First-principles data

| formula | symmetry | case | functional | remark | result |
|---|---|---|---|---|---|
| aqueous cleavage of the Ge-Si bond of GeH-Si at a corner of a ten-atom cage cut from silicon and capped with H, as on a (111) face, with Si elsewhere (a cluster model of SiGe) by water | - | pure water, 3 explicit water molecules added, direct reaction, no adduct formed | PBE0-D3(BJ)/SMD//B3LYP-D4 | this method missed its lab check | Gibbs free energy of association of the separated reactants into the reactant complex at 25 °C 18.7 kJ/mol; ΔG‡ of the first step (concerted Ge–O formation and Ge–Si cleavage) measured from the separated reactants at 25 °C 190.4 kJ/mol; ΔG of the intermediate vs. separated reactants (bond broken, new group bound to the center, 25 °C) 175.2 kJ/mol; relative Gibbs energy of the post-reaction complex (25 °C, separated reactants as zero) 62.9 kJ/mol |
| SiBCN (amorphous, 8 at% H, model formula Si28B24N54C8H10) | - | reaction Si-C + H2 → Si-H + H-C of one molecule with one Si-C bond, lowest value found among bonds of this type | rev-vdW-DF2 on r²SCAN+rVV10 geometries | the same calculation in r2SCAN+rVV10 missed its lab check on reaction energies; the glass is a bond-switching model; this glass's gap and easiest reactions may be those of defects; the attacked bond doesn't fully break | overall reaction energy from the free gas molecule and guest-free glass to the product (negative if downhill) -1.98 eV |
| Mg filling a single Ni vacancy 3.8 Å beneath the δ-Ni2Si(100) surface with Ni termination | - | axis convention b < a < c | rev-vdW-DF2 | - | Mg z-coordinate relative to the top atoms of the clean slab (positive towards vacuum) -3.57 Å; Mg displacement from the ideal lattice site 0.20 Å; closest magnesium–silicon contact distance 2.48 Å; closest magnesium–nickel contact distance 2.55 Å; Bader effective charge of Mg 1.51 e; largest atomic displacement in the host lattice 0.35 Å |
| HfZrO4 | Pc | magnesium–vacancy complex (Mg_{Hf}–Va_{O}), polar orthorhombic phase, Hf and Zr in alternate (001) planes, charge 0, on the O site with 2 Hf at 2.04 to 2.13 Å and 1 Zr at 2.17 Å, atom: Hf with 6 O at 2.00 to 2.23 Å, 2.4 Å from the defect | PBEsol ΔSCF on r²SCAN geometries | such values missed their lab check, which had only other elements; the frozen core may make Hf's shifts 10 to 20% too large | Hf 4f core-electron binding energy shift (ΔCEBE) relative to the pristine lattice 0.02 eV |
| freestanding monolayer h-BN with adsorbed H2S | - | 0.74 intact molecules per nm² | HSE06-D3//r²SCAN+rVV10 | not checked against measurements | adsorption energy (negative if bound) -0.19 eV |
| beta-ZrF4 (-111) | - | reaction ZrCl3* + F* + SiCl4(g) → ZrCl4* + SiFCl3(g) at a top Zr atom (originally bonded to 6 F), 1.80 nm² slab cell | ωB97M-V//r²SCAN+rVV10 | not checked against measurements; a state may be metastable | reaction energy of the ligand's uptake 0.19 eV |
| amorphous In-Ga-Zn oxide (In:Ga:Zn = 4:2:3) | - | O atom (bonded to 3 In and 1 Zn; 3.39 Å from the defect) at an O vacancy holding two H (charge +2; as one H on metal and a hydroxyl; the missing O was bonded to 3 In; nearest metals In at 2.0 Å, In at 2.2 Å, In at 2.2 Å, Ga at 3.0 Å and Zn at 3.1 Å) | r²SCAN | such values missed their lab check; a learned potential made the glass | electric quadrupole coupling constant C_Q of the O-17 nucleus -2.81 MHz; EFG tensor asymmetry 0.39 |
| In-Ga-Zn oxide (amorphous, 2:1:2 metal atomic ratio) | - | In atom (bonded to 5 O; to 6 O without the defect; 2.37 Å from the defect) at an O vacancy (charge +2; the missing O was bonded to 2 In, 1 Ga and 1 Zn; nearest metals Zn at 2.0 Å, Ga at 2.4 Å, In at 2.4 Å, In at 2.4 Å and Zn at 3.2 Å) | r²SCAN | such values missed their lab check, which had only other elements; a learned potential made the glass; includes a lasting rearrangement of the glass | ¹¹⁵In NMR quadrupolar coupling parameter C_Q -269 MHz; EFG tensor asymmetry 0.88 |
| the gas-phase dissociative electron attachment e⁻ + ZrCl3I → ZrCl3⁻ + I | - | - | r²SCAN-D4//ωB97X-D3(BJ) | not checked against measurements; a ground state's spin is unsure | thermodynamic threshold energy at 0 K 2.16 eV |
| 7 at.% F-doped silica glass (SiOF) modeled as Si36F8O68 | - | one triplet O2 molecule, most favorable site in one cell, center to nearest glass atom 3.02 Å before insertion, shortest contact after insertion 3.02 Å for O–F, no thermal motion | r²SCAN+rVV10 | the glass is a bond-switching model; the search can miss sites where the gas takes an electron or reacts | q_Bader(molecule) -0.01 e; ratio of the molecule's spin magnetic moment to its gas-phase value 0.99; separation of the bonded atoms in the molecule 1.225 Å; max. atomic displ. (host atoms) 0.03 Å; strain energy of the glass network 0.00 eV |
| Ti(NMe2)4 adsorbed on β-Si3N4(0001) with 6.0 OH and 6.0 NH per nm² | - | coverage 0.67 per nm², intact | ωB97M-V//r²SCAN+rVV10 | not checked against measurements; the surface is metastable, as it has a lower form; at best metastable, as a reacted form is lower in r2SCAN+rVV10 | adsorption energy (negative if bound) -0.95 eV |
| the reaction CH2C(C)CH* → CH2C(C)C* + H* on Ru(10-15) | - | - | RPBE//rev-vdW-DF2 | not checked against measurements | surface reaction energy ΔE, each adsorbate in its own cell 0.01 eV |
| α-cristobalite SiO2(101) surface with 4.9 single silanol groups per nm² | - | N atom (in C7H20HfN3; bonded to 2 C and Hf; one of 2 alike) of the adsorbed product of the step O-Hf(NEtMe)3* + MeNH2 → O-Hf(NHMe)(NEtMe)2* + HNEtMe (earlier: Hf(NEtMe)4 binds at O-H and loses NEtMe as HNEtMe), θ = 0.61 nm⁻² | r²SCAN ΔSCF on r²SCAN+rVV10 geometries | not checked against measurements; the product may have lower forms | E_B(N 1s) − E_B(N 1s of N bonded to 2 C and one Hf in gaseous TEMAH) 0.04 eV; initial-state N 1s binding energy shift with respect to N bound to 2 C and Hf in gaseous TEMAH 0.50 eV; N 1s final-state shift vs. N bonded to 2 C and Hf in TEMAHf vapor -0.46 eV |
| the reaction HCl* + O* → OH* + Cl* on Si-terminated NiSi2(111) | - | - | optB88-vdW//rev-vdW-DF2 | the same calculation in rev-vdW-DF2 missed its lab check; the path may rise further; only an estimate, as no saddle converged | activation barrier from reactants adsorbed at infinite separation 0.05 eV |
| V_O defect in the interface region of SiO2 on GaN(1-100) | - | a-SiO2, distance to interface 2: 2.2 Å, site coordination: 2 Si, E_F = E_VBM(GaN), reference: O2 molecule | HSE | one site in one model; not checked against measurements | formation energy of the defect with charge q = +2 3.03 eV; formation energy of the defect with charge q = +1 3.98 eV; formation energy of the defect with charge q = 0 4.92 eV |
| In-Ga-Zn oxide (amorphous, 5:1:6 metal atomic ratio) | - | H atom (of a hydroxyl; nearest O at 0.979 and 2.02 Å; its O has In at 2.10 Å (which has 4 O), In at 2.26 Å (6 O)) at interstitial H (charge +1; as a hydroxyl; nearest metals Zn at 2.5 Å, Zn at 2.6 Å, In at 2.6 Å, In at 2.6 Å and In at 2.8 Å) | r²SCAN | such values missed their lab check, which had only other elements; a learned potential made the glass | ²H quadrupole coupling C_Q (eQV_zz/h) 0.257 MHz; EFG tensor asymmetry 0.05 |